| crystal | space group | system | method | remark | result |
|---|---|---|---|---|---|
| (11-20) Ti4CrAlN2 surface | P-6m2, No. 187 | slab thickness = 5.9 Å | DFT-PBEsol | doubtful | density of electronic states g(E) within roughly 0.2 eV on either side of the Fermi level 0.800 states/eV per atom; spin polarization P close to the Fermi level -11.43 %; maximum spin magnetic moment on a single atom 1.152 Bohr magnetons |
| CrRh2 | Cmcm, No. 63 | - | r2SCAN+rVV10 | - | density of electronic states g(E) within roughly 0.2 eV on either side of the Fermi level 0.859 states/eV per atom |
| Zr2PdSi2 | Immm | - | HISS | - | density of electronic states g(E) within roughly 0.2 eV on either side of the Fermi level 0.415 states/eV per atom |
| V3Mo | Immm | - | DFT-HSE06 | - | density of electronic states g(E) within roughly 0.2 eV on either side of the Fermi level 1.004 states/eV per atom; Fermi-surface average of vF 4.169 10⁵ m/s |
| In2Se (diindium selenide) | P-3m1, No. 164 | - | DFT-PBEsol | - | density of electronic states g(E) within roughly 0.2 eV on either side of the Fermi level 0.310 states/eV per atom; Fermi-surface average of vF 9.137 10⁵ m/s |
| (10-10) Pd7Cu4Ga surface | P-3m1, No. 164 | slab thickness = 7.3 Å | DFT-PBEsol | doubtful | density of electronic states g(E) within roughly 0.2 eV on either side of the Fermi level 0.621 states/eV per atom |
| (11-20) UHg2 surface | P6/mmm, No. 191 | slab thickness = 5.1 Å | DFT-PBEsol | - | density of electronic states g(E) within roughly 0.2 eV on either side of the Fermi level 2.255 states/eV per atom; spin polarization P close to the Fermi level 54.79 %; maximum spin magnetic moment on a single atom 2.687 Bohr magnetons |
| LaZrCu | Cmcm | (100) surface, 10.1 Å film | SOGGA | - | density of electronic states g(E) within roughly 0.2 eV on either side of the Fermi level 1.137 states/eV per atom |
| RuB (ruthenium monoboride) | I4_1md, No. 109 | (110) slab, slab thickness = 5.0 Å | optPBE-vdW | - | density of electronic states g(E) within roughly 0.2 eV on either side of the Fermi level 0.832 states/eV per atom |
| GeBiTe3 | P21/m | sheet, 1 layer | DFT-HSE06 | doubtful | density of electronic states g(E) within roughly 0.2 eV on either side of the Fermi level 0.328 states/eV per atom |
| Fe4Co3PtNi2 | P4mm, No. 99 | - | DFT-r2SCAN | - | density of electronic states g(E) within roughly 0.2 eV on either side of the Fermi level 0.687 states/eV per atom; spin polarization P close to the Fermi level -60.76 %; maximum spin magnetic moment on a single atom 3.142 Bohr magnetons |
| ScRu2P2 | I4/mmm | (100) surface, 4.0 Å film | r2SCAN+SOC | - | density of electronic states g(E) within roughly 0.2 eV on either side of the Fermi level 0.786 states/eV per atom |
| (010) Y3Sc7 surface | C2/m, No. 12 | slab thickness = 4.7 Å | DFT (LDA) | - | density of electronic states g(E) within roughly 0.2 eV on either side of the Fermi level 2.986 states/eV per atom |
| (010) SrZnSn2 surface | P2_1/m, No. 11 | slab thickness = 11.3 Å | BEEF-vdW | - | density of electronic states g(E) within roughly 0.2 eV on either side of the Fermi level 0.441 states/eV per atom |
| (10-11) RuIr4 surface | R-3m, No. 166 | slab thickness = 9.3 Å | DFT-HSE06 | - | density of electronic states g(E) within roughly 0.2 eV on either side of the Fermi level 0.828 states/eV per atom |
| CaRh2Si2 | I4/mmm, No. 139 | - | DFT-HSE06 | - | density of electronic states g(E) within roughly 0.2 eV on either side of the Fermi level 0.231 states/eV per atom |